We ran DFT-HSE06 on the (1 1 0) face of Y2NiIn (#123) (12.0 Å film) and found that its density of states within about 0.2 eV of the Fermi level is 0.509 states/eV per atom.